Simulation summary

| formula | space group | case | method | remark | electronic density of states near the Fermi level (within about 0.2 eV) [states/eV per atom] |
|---|---|---|---|---|---|
| (010)-oriented IrNiSi2 surface | Pmc21 | film thickness 6.0 Å | LDA | - | 0.612 |
| TaSnS2Se2 | Pm | freestanding sheet, layer number N = 1 | r²SCAN+D3(BJ) | - | 0.383 |
| lautite (CuAsS) | - | (010) surface plane, film thickness 7.5 Å | WC | - | 0.309 |
| Ti2CN | R-3m | (10-10) surface, 5.2 Å film | PBEsol | - | 0.644 |
| In (indium) | Im-3m | (001) surface plane, film thickness 11.2 Å | LDA | doubtful | 0.511 |
| (110)-oriented ordered Hf0.5Zr0.5C surface | P4/mmm | film thickness 11.5 Å | LDA | - | 0.194 |
| (001)-oriented FeTi2S4 surface | C2/m | film thickness 10.0 Å | r²SCAN+rVV10 | doubtful | 0.446 |
| PtTe | R-3m | freestanding sheet, 3-layer-thick film | LDA | - | 0.493 |
| (110)-oriented PdNiZn2 surface | Pmmm | film thickness 6.5 Å | r²SCAN | - | 0.370 |
| TaNi3 | Pmmn | (001) surface, 4.5 Å film | r²SCAN | - | 0.777 |
| (110)-oriented MnCoB4 surface | Pmm2 | film thickness 9.4 Å | LDA | doubtful | 0.403 |
| W2Si3Ge | Amm2 | - | PBEsol | - | 0.115 |